Computed values

Formula & System & Theory & Remark & Energy relative to the polar Pca21 phase [meV per formula unit] \\
\hline
antipolar orthorhombic (Pbca) Hf$_{0.5}$Zr$_{0.5}$O$_2$ doped with 6.25 cat.% Al, charge-compensated by oxygen vacancies on 1.56% of the O sites & σ = 0, single SQS configuration, Hf$_{15}$Zr$_{15}$Al$_2$O$_{63}$ & r2SCAN+rVV10 & not checked against measurements & -0.3 \\
antipolar orthorhombic (Pbca) Hf0.25Zr0.75O2 with uncompensated vacancies on 1.56% of the O sites & stress-free, one quasi-random Zr24Hf8O63 cell & DFT-LDA & not checked against measurements & -15.7 \\
(La, Ti)-codoped Hf$_{0.5}$Zr$_{0.5}$O$_2$ in the antipolar Pbca structure (6.25% and 3.12% cation substitution, respectively, with compensating vacancies at 1.56% of O sites) & σ = 0, single SQS configuration, Zr$_{15}$Hf$_{14}$La$_2$TiO$_{63}$ & r2SCAN+rVV10 & not checked against measurements & -11.5 \\
P21/c ZrO$_2$ with 6.25% of the cations replaced by Bi, charge-balanced by O vacancies at 1.56% site concentration & σ = 0, single SQS configuration, Zr$_{30}$Bi$_2$O$_{63}$ & DFT-LDA & not checked against measurements & -21.8 \\
cation-anion co-doped Hf$_{0.5}$Zr$_{0.5}$O$_2$ (Y on 6.25% of metal sites, F on 3.12% of anion sites) in the antipolar orthorhombic Pbca phase & σ = 0, single SQS configuration, Hf$_{15}$Zr$_{15}$Y$_2$O$_{62}$F$_2$ & r2SCAN+rVV10 & not checked against measurements & -14.4 \\
cation-anion co-doped m-HfO$_2$ (P21/c), Y on 6.25% of cation sites, F on 3.12% of anion sites & σ = 0, single SQS configuration, Hf$_{30}$Y$_2$O$_{62}$F$_2$ & DFT-LDA & not checked against measurements & -40.9 \\
antipolar orthorhombic (Pbca) Hf0.5Zr0.5O2 with Ga on 3.12% of the cation sites and F on 1.56% of the anion sites & stress-free, one quasi-random Zr16Hf15GaO63F cell & DFT (PBEsol) & not checked against measurements & -9.9 \\
P21/c Hf$_{0.5}$Zr$_{0.5}$O$_2$ with 6.25% of the cations replaced by Co, charge-balanced by O vacancies at 3.12% site concentration & σ = 0, single SQS configuration, Hf$_{15}$Zr$_{15}$Co$_2$O$_{62}$ & HSE06 on r2SCAN+rVV10 geometries & not checked against measurements & -68.5 \\
tetragonal (P42/nmc) HfO2 with Cd on 9.38% of the cation sites and compensating vacancies on 4.69% of the O sites & stress-free, one quasi-random Hf29Cd3O61 cell & r2SCAN meta-GGA & the same calculation in r2SCAN+rVV10 missed its lab check; the tetragonal cell is distorted, and is tetragonal only on average & -9.5 \\
t-Hf$_{0.5}$Zr$_{0.5}$O$_2$:Sb (P42/nmc) with 12.5% Sb on the cation sublattice and 3.12% charge-compensating V_O on the O sublattice & σ = 0, single SQS configuration, Hf$_{14}$Zr$_{14}$Sb$_4$O$_{62}$ & DFT (PBEsol) & the same calculation in r2SCAN+rVV10 missed its lab check; the tetragonal cell is distorted, and is tetragonal only on average & -14.9 \\
non-polar orthorhombic (Pbcn) Hf0.25Zr0.75O2 & stress-free, one quasi-random Zr24Hf8O64 cell & r2SCAN+rVV10 & not checked against measurements & 98.7 \\
La-Nb co-doped Pbcn HfO$_2$ (3.12 cat.% La, 3.12 cat.% Nb) & σ = 0, single SQS configuration, Hf$_{30}$LaNbO$_{64}$ & DFT-LDA & not checked against measurements & 109.5 \\
tetragonal ZrO$_2$ (P42/nmc) with cation sites 3.12% occupied by Ge and O sites 3.12% vacant, uncompensated & σ = 0, single SQS configuration, Zr$_{31}$GeO$_{62}$ & HSE06 on r2SCAN+rVV10 geometries & the same calculation in r2SCAN+rVV10 missed its lab check & 12.1 \\
t-HfO$_2$:Ba (P42/nmc) with 6.25% Ba on the cation sublattice and 3.12% charge-compensating V_O on the O sublattice & σ = 0, single SQS configuration, Hf$_{30}$Ba$_2$O$_{62}$ & DFT (PBEsol) & the same calculation in r2SCAN+rVV10 missed its lab check; the tetragonal cell is distorted, and is tetragonal only on average & -2.8 \\
nonpolar Pbcn phase of ZrO$_2$ with 12.5% cation-site Sc and 6.25% anion-site F substitution & σ = 0, single SQS configuration, Zr$_{28}$Sc$_4$O$_{60}$F$_4$ & DFT (PBEsol) & not checked against measurements & 105.0 \\
t-ZrO$_2$:Nd (P42/nmc) with 6.25% Nd on the cation sublattice and 1.56% charge-compensating V_O on the O sublattice & σ = 0, single SQS configuration, Zr$_{30}$Nd$_2$O$_{63}$ & HSE06 on r2SCAN+rVV10 geometries & the same calculation in r2SCAN+rVV10 missed its lab check & 4.3 \\
tetragonal (P42/nmc) Hf0.5Zr0.5O2 with Y on 6.25% of the cation sites, compensating vacancies on 1.56% of the O sites and uncompensated vacancies on 3.12% of the O sites & stress-free, one quasi-random Hf15Zr15Y2O61 cell & r2SCAN meta-GGA & the same calculation in r2SCAN+rVV10 missed its lab check & 9.2 \\
antipolar orthorhombic (Pbca) HfO$_2$ doped with 12.5 cat.% Dy, charge-compensated by oxygen vacancies on 3.12% of the O sites & σ = 0, single SQS configuration, Hf$_{28}$Dy$_4$O$_{62}$ & HSE06 on r2SCAN+rVV10 geometries & not checked against measurements & -0.9 \\
non-polar orthorhombic (Pbcn) HfO2 with Y on 6.25% of the cation sites and Ta on 6.25% of the cation sites & stress-free, one quasi-random Hf28Y2Ta2O64 cell & DFT (PBEsol) & not checked against measurements & 58.0 \\
cation-anion co-doped m-HfO$_2$ (P21/c), Y on 3.12% of cation sites, F on 1.56% of anion sites & σ = 0, single SQS configuration, Hf$_{31}$YO$_{63}$F & DFT-LDA & not checked against measurements & -46.1 \\
antipolar orthorhombic (Pbca) HfO$_2$ doped with 18.8 cat.% Dy, charge-compensated by oxygen vacancies on 4.69% of the O sites & σ = 0, single SQS configuration, Hf$_{26}$Dy$_6$O$_{61}$ & HSE06 on r2SCAN+rVV10 geometries & not checked against measurements; the polar phase is strongly distorted; a more distorted form of the stress-free antipolar phase is lower & 5.7 \\
t-phase ZrO$_2$ (space group P42/nmc) & σ = 0 & RPA@r2SCAN on r2SCAN+rVV10 geometries & the same calculation in r2SCAN+rVV10 missed its lab check & 24.3 \\
antipolar orthorhombic (Pbca) Hf$_{0.5}$Zr$_{0.5}$O$_2$ doped with 9.38 cat.% Ca, charge-compensated by oxygen vacancies on 4.69% of the O sites & σ = 0, single SQS configuration, Zr$_{15}$Hf$_{14}$Ca$_3$O$_{61}$ & r2SCAN meta-GGA & not checked against measurements; a more distorted form of the stress-free polar phase is lower & -36.1 \\
(Sc, Nb)-codoped t-Hf$_{0.5}$Zr$_{0.5}$O$_2$ (P42/nmc) with dopants on 12.5% and 12.5% of cation sites, respectively & σ = 0, single SQS configuration, Hf$_{12}$Zr$_{12}$Sc$_4$Nb$_4$O$_{64}$ & r2SCAN+rVV10 & this method missed its lab check & 42.1 \\